First-principles data

Q: What does r²SCAN+rVV10 give for a polar Pca2_1 Hf0.5Zr0.5O2(001) slab between the (111) faces of two tungsten electrodes shorted together (8 cation planes thick, ordered alloy, bcc W strained to fit the film, abrupt single-domain model, polarization counted from cubic fluorite, at the interface that the polarization points toward) (remark: not checked against measurements; the electrode is strained by up to 6.7%; the film reconstructed here)?
A: The number of contacts per unit area between film O and electrode W atoms is 7.6 per nm², the minimum distance between O in the film and W in the electrode is 1.97 Å, the mean contact distance between the film's oxygen and the electrode's tungsten atoms is 2.11 Å, the number of contacts per unit area between film Zr and electrode W atoms is 16.4 per nm², the minimum distance between Zr in the film and W in the electrode is 2.89 Å and the mean contact distance between the film's zirconium and the electrode's tungsten atoms is 3.36 Å.